DFT results

* Sr2ZnMoO6 (space group I4/m): r2SCAN+D3(BJ) formation energy -2.63 eV per atom
* Pb3Hf2TiO9 (space group P4/mmm): GGA-PBE formation energy -2.46 eV per atom
* tetragonal AgHf$_2$ (space group I4/mmm), at p = 3 GPa: GGA-PBEsol density of states within about 0.2 eV of the Fermi level 0.413 states/eV per atom, mean Fermi velocity 4.805 10⁵ m/s
* hexagonal CuPt (space group P$\bar{6}$m2): GGA-PBE calculated band gap 0.00 eV
* alpha-Zr (space group P6$_3$/mmc): AM05 density of states within about 0.2 eV of the Fermi level 1.038 states/eV per atom, mean Fermi velocity 3.233 10⁵ m/s
* monoclinic ordered Mg$_{0.25}$Hg$_{0.75}$Te (space group Pm): GGA-PBEsol volume 34.3 Å³ per atom
* tetragonal O$_4$PaY (space group I4$_1$/amd), (001)-plane biaxial strain: +3%: r2SCAN+D3(BJ) volume 13.3 Å³ per atom
* MnSnTe3 (space group R3): MACE-MPA-0 (machine-learned potential) (remark: doubtful: it relaxed to a cell whose proportions differ from the given one's by over 8%) bulk modulus 23 GPa